Crystal & Symmetry & Case & Functional & Remark & E$_{vac}$ − E$_{CBM}$ [eV] \\
\hline
AlPSiS & - & neutral missing Si atom (v$_{\mathrm{Si}}$) in a sheet, 48-atom simulation cell & HSE12s & doubtful & 5.6 \\
(11$\bar{2}$0) SrRu$_2$O$_6$ surface & P$\bar{3}$1m & 5.2 Å thick film & GGA-PBEsol & - & 4.7 \\
(101) Rb$_2$TeBr$_4$I$_2$ surface & I4/m & 6.4 Å thick film & r²SCAN & - & 3.9 \\
(10$\bar{1}$0) Ca$_2$PbBr$_6$ surface & P$\bar{3}$1m & 12.6 Å thick film & r²SCAN & - & 2.5 \\
CdInSbSe & - & (11-20) film, about 9 Å thick (on the ordered crystal's own axes) & HSE06 & - & 3.7 \\
ordered HfS$_{0.5}$Se$_{1.5}$ & P2/m & 2D sheet, 2L & LDA & - & 5.4 \\
(11$\bar{2}$0) ordered Mg$_{0.25}$Cd$_{0.25}$Zn$_{0.5}$Te surface & R3m & 6.6 Å thick film & r2SCAN+D3(BJ)-ATM & - & 3.4 \\
Cu2Ge3O8 & C2/m & (100) surface, 9.6 Å film & HISS & not the ground state & 4.2 \\
(11$\bar{2}$0) ScCuOS surface & R$\bar{3}$m & 9.0 Å thick film & BEEF-vdW & - & 4.1 \\
Sc2CS & P63/mmc & (11-20) surface, 3.4 Å film & rev-vdW-DF2 & - & 3.1 \\
MnCr2TeO8 & Cmmm & (100) surface, 9.5 Å film & HSE06 & not the ground state; doubtful & 5.5 \\
CuAsSe2 & Pnma & sheet, 2 layers & TASK & - & 4.2 \\